crystal & symmetry & case & method & computed direct band gap [eV] \\
\hline
C6H7N3O3 & P2_1/c & (001) in-plane biaxial strain of +0.8% & HSE06+D3(BJ) & 4.196 \\